DFT results

Q: What does r2SCAN+rVV10 give for the reaction P-O + H2O → P-OH + H-O of one molecule with one P-O bond in phosphosilicate glass with one P to eight Si (modelled as Si32P4O74) (at one 1.58 Å bond picked for a low transition state and for a low product, with the attacked P bonded to 4 O, and the leaving O to 1 P and 1 Si at an angle of 147° to the bond, in the product) (remark: the glass is a bond-switching model; other bonds change too)?
A: The net atomic charge on the attacked P (Bader) is 3.75 e, the net Bader charge on the departing O is -1.49 e, the QTAIM charge of the molecule's O atom is -1.45 e and the partial charge (Bader) on the transferred H is 0.68 e.

Q: What does r2SCAN+rVV10 give for the reaction P-O + H2 → P-H + H-O of one molecule with one P-O bond in Si28B6P4O75 model of BPSG with three B and two P for every 14 Si (at one 1.57 Å bond picked for a low product, with the attacked P bonded to 4 O, and the leaving O to 1 P and 1 Si at an angle of 163° to the bond, in the product) (remark: the glass is a bond-switching model)?
A: The net atomic charge on the attacked P (Bader) is 3.49 e, the net Bader charge on the departing O is -1.50 e, the Bader charge of the molecule's attacking hydrogen is -0.48 e and the partial charge (Bader) on the transferred H is 0.69 e.